DFT results

YRh5SnP2 (space group P4/mmm, tetragonal), Ga_Sn center, substituted fraction x = 1/4; SG4 (remark: doubtful: it includes the strain energy of another functional's geometry); ΔE_sub: 0.5 eV
Nb5Si3 (pentaniobium trisilicide) (space group Fmmm, orthorhombic); DFT (LDA); average DOS within approximately ±0.4 eV of the Fermi level: 0.428 states/eV per atom
Ta8Ru (space group I4/mmm), (110) surface, 6.9 Å film; r2SCAN+SOC; workfunction: 4.9 eV
Fe2Pd7 (space group Fmmm), (010) surface, 11.3 Å film; DFT-PBEsol; magnetization M: 1.0 μB/atom